α-quartz silica in #154
functional: GW (G0W0 from PBEsol)
calculated band gap: 8.83 eV
expt.: band gap 9.0 eV (quartz, approximate)